First-principles data

the reaction SiBr3N(CH3)2* → N(CH3)2* + SiBr3* on Si-terminated NbSi2(10-12) / harmonic transition-state theory on optB88-vdW//rev-vdW-DF2 (remark: the same calculation in rev-vdW-DF2 missed its lab check on barriers) / log10 of the forward rate constant in s⁻¹ (200 °C): 1.8 / log10 of the forward rate constant in s⁻¹ (300 °C): 3.8 / log10 of the forward rate constant in s⁻¹ (400 °C): 5.1 / log10 of the backward rate constant in s⁻¹ (300 °C, per site at unit coverages): -5.6 / log10 of the reaction probability per collision from the gas (300 °C): -7.5
the reaction RuH(PF3)* → RuH* + PF3* on Ru(0001) / harmonic transition-state theory on r2SCAN+rVV10//rev-vdW-DF2 (remark: the same calculation in rev-vdW-DF2 missed its lab check on barriers; a bond is so stretched that an adsorbate may be little more than its pieces; a ligand is bound by another atom than usual; the barrier may be far too high, as the path may not begin at the reactant's lowest pose; the path may not begin at the reactant's pose; the saddle is mainly another motion than the bond's breaking) / log10 of the forward rate constant in s⁻¹ (200 °C): 6.3 / log10 of the forward rate constant in s⁻¹ (300 °C): 7.3 / log10 of the forward rate constant in s⁻¹ (400 °C): 8.1
SiFI<sub>2</sub>_ad → SiFI_ad + I_ad on IrSi (011) (Si-terminated, axes b < a < c) / harmonic transition-state theory on rev-vdW-DF2 (remark: this method missed its lab check on barriers; the saddle has no imaginary mode on a rigid slab) / log10 of the forward rate constant in s⁻¹ (200 °C): 11.2 / log10 of the forward rate constant in s⁻¹ (300 °C): 11.4 / log10 of the forward rate constant in s⁻¹ (400 °C): 11.6 / log10 of the backward rate constant in s⁻¹ (300 °C, per site at unit coverages): 5.6
CH<sub>2</sub>CN* dissociation to CH<sub>2</sub>* + CN* on TaSi<sub>2</sub>(10-12)-Si / harmonic transition-state theory on RPBE//rev-vdW-DF2 (remark: the surface itself rearranges) / log10 of the forward rate constant in s⁻¹ (200 °C): 7.7 / log10 of the forward rate constant in s⁻¹ (300 °C): 8.7 / log10 of the forward rate constant in s⁻¹ (400 °C): 9.4 / log10 of the backward rate constant in s⁻¹ (300 °C, per site at unit coverages): 9.2
surface reaction Al(CH<sub>3</sub>)<sub>3</sub>(ads) + MoBr<sub>4</sub>(ads) → Al(CH<sub>3</sub>)<sub>3</sub>Br(ads) + MoBr<sub>3</sub>(ads) on Mo(110) / harmonic transition-state theory on RPBE//rev-vdW-DF2 (remark: close to its periodic image, so may depend on the cell's size; only an estimate, as no saddle converged; a reactant or product has no intact minimum) / log10 of the forward rate constant in s⁻¹ (200 °C, per site at unit coverages): 7.6 / log10 of the forward rate constant in s⁻¹ (300 °C, per site at unit coverages): 8.6 / log10 of the forward rate constant in s⁻¹ (400 °C, per site at unit coverages): 9.2
reaction N2* → 2 N* on Si-terminated C54-TiSi2(111) / harmonic transition-state theory on RPBE//rev-vdW-DF2 / log10 of the forward rate constant in s⁻¹ (200 °C): -0.5 / log10 of the forward rate constant in s⁻¹ (300 °C): 1.6 / log10 of the forward rate constant in s⁻¹ (400 °C): 3.1 / log10 of the backward rate constant in s⁻¹ (300 °C, per site at unit coverages): -10.4 / log10 of the reaction probability per collision from the gas (300 °C): -15.0
the reaction Ru(Cp)* + H* → Ru* + CpH* on Al-terminated RuAl(100) / harmonic transition-state theory on r2SCAN+rVV10//rev-vdW-DF2 (remark: the same calculation in rev-vdW-DF2 missed its lab check on barriers; the path may rise further; only an estimate, as no saddle converged) / log10 of the forward rate constant in s⁻¹ (200 °C, per site at unit coverages): -10.2 / log10 of the forward rate constant in s⁻¹ (300 °C, per site at unit coverages): -5.9 / log10 of the forward rate constant in s⁻¹ (400 °C, per site at unit coverages): -2.8 / log10 of the backward rate constant in s⁻¹ (300 °C, per site at unit coverages): 10.5
elementary step CH<sub>3</sub>NH* → CH<sub>3</sub>* + NH* on TiN(100) with mixed N/Ti termination / harmonic transition-state theory on optB88-vdW//rev-vdW-DF2 (remark: the same calculation in rev-vdW-DF2 missed its lab check on barriers) / log10 of the forward rate constant in s⁻¹ (200 °C): -11.3 / log10 of the forward rate constant in s⁻¹ (300 °C): -7.0 / log10 of the forward rate constant in s⁻¹ (400 °C): -4.0 / log10 of the backward rate constant in s⁻¹ (300 °C, per site at unit coverages): -3.5
NH<sub>3</sub> + O → NH<sub>2</sub> + OH reaction with all species adsorbed on Ir(211) / harmonic transition-state theory on r2SCAN+rVV10//rev-vdW-DF2 (remark: the same calculation in rev-vdW-DF2 missed its lab check on barriers; the barrier may be too low, as DFT didn't follow the whole path) / log10 of the forward rate constant in s⁻¹ (200 °C, per site at unit coverages): 4.2 / log10 of the forward rate constant in s⁻¹ (300 °C, per site at unit coverages): 5.6 / log10 of the forward rate constant in s⁻¹ (400 °C, per site at unit coverages): 6.6 / log10 of the backward rate constant in s⁻¹ (300 °C, per site at unit coverages): 2.6
CH<sub>2</sub>CHCH* → CHCHCH* + H* on the Al-terminated θ-CuAl<sub>2</sub>(001) surface / harmonic transition-state theory on r2SCAN+rVV10//rev-vdW-DF2 (remark: the same calculation in rev-vdW-DF2 missed its lab check on barriers) / log10 of the forward rate constant in s⁻¹ (200 °C): 0.1 / log10 of the forward rate constant in s⁻¹ (300 °C): 2.3 / log10 of the forward rate constant in s⁻¹ (400 °C): 3.9 / log10 of the backward rate constant in s⁻¹ (300 °C, per site at unit coverages): 5.6
NHN(a) → NH(a) + N(a) on the Cu(111) facet / harmonic transition-state theory on rev-vdW-DF2 (remark: this method missed its lab check on barriers) / log10 of the forward rate constant in s⁻¹ (200 °C): -0.7 / log10 of the forward rate constant in s⁻¹ (300 °C): 1.5 / log10 of the forward rate constant in s⁻¹ (400 °C): 3.1 / log10 of the backward rate constant in s⁻¹ (300 °C, per site at unit coverages): 2.2
*Ti(N(CH<sub>3</sub>)<sub>2</sub>)2Cl<sub>2</sub> + *AlH(CH<sub>3</sub>)<sub>2</sub> → *Ti(N(CH<sub>3</sub>)<sub>2</sub>)2Cl + *AlH(CH<sub>3</sub>)<sub>2</sub>Cl on Al<sub>3</sub>Ti(110) (Al-terminated) / harmonic transition-state theory on RPBE//rev-vdW-DF2 (remark: the program warned about an electronic state) / log10 of the forward rate constant in s⁻¹ (200 °C, per site at unit coverages): 5.5 / log10 of the forward rate constant in s⁻¹ (300 °C, per site at unit coverages): 6.9 / log10 of the forward rate constant in s⁻¹ (400 °C, per site at unit coverages): 7.8 / log10 of the backward rate constant in s⁻¹ (300 °C, per site at unit coverages): 4.4
reaction ZrCl4* + H* → ZrCl3* + HCl* on Si-terminated ZrSi2(021) (axes c < a < b) / harmonic transition-state theory on rev-vdW-DF2 (remark: this method missed its lab check on barriers; the saddle is mainly another motion than the bond's breaking) / log10 of the forward rate constant in s⁻¹ (200 °C, per site at unit coverages): -1.9 / log10 of the forward rate constant in s⁻¹ (300 °C, per site at unit coverages): 0.9 / log10 of the forward rate constant in s⁻¹ (400 °C, per site at unit coverages): 2.8 / log10 of the backward rate constant in s⁻¹ (300 °C, per site at unit coverages): 11.1
the reaction Al(acac)(CH3)* → Al(CH3)* + acac* on Rh(211), acac: acetylacetonate / harmonic transition-state theory on optB88-vdW//rev-vdW-DF2 (remark: the same calculation in rev-vdW-DF2 missed its lab check on barriers; DFT didn't follow the whole path) / log10 of the forward rate constant in s⁻¹ (200 °C): 1.0 / log10 of the forward rate constant in s⁻¹ (300 °C): 3.3 / log10 of the forward rate constant in s⁻¹ (400 °C): 4.9 / log10 of the backward rate constant in s⁻¹ (300 °C, per site at unit coverages): 4.9
reaction Mo(cyclo[CCHCHCHCHCH])* → Mo* + cyclo[CCHCHCHCHCH]* on Mo/N-terminated β-Mo2N(001) / harmonic transition-state theory on rev-vdW-DF2 (remark: this method missed its lab check on barriers) / log10 of the forward rate constant in s⁻¹ (200 °C): 4.5 / log10 of the forward rate constant in s⁻¹ (300 °C): 6.0 / log10 of the forward rate constant in s⁻¹ (400 °C): 7.1 / log10 of the backward rate constant in s⁻¹ (300 °C, per site at unit coverages): 7.4
reaction Mo(N(CH3)2)4* → Mo(N(CH3)2)3* + N(CH3)2* on Si-terminated hexagonal MoSi2(10-11) / harmonic transition-state theory on optB88-vdW//rev-vdW-DF2 (remark: the same calculation in rev-vdW-DF2 missed its lab check on barriers; the saddle has no imaginary mode on a rigid slab; further bonds break past the saddle) / log10 of the forward rate constant in s⁻¹ (200 °C): 11.9 / log10 of the forward rate constant in s⁻¹ (300 °C): 12.1 / log10 of the forward rate constant in s⁻¹ (400 °C): 12.2 / log10 of the backward rate constant in s⁻¹ (300 °C, per site at unit coverages): -1.4 / log10 of the reaction probability per collision from the gas (300 °C): 0.0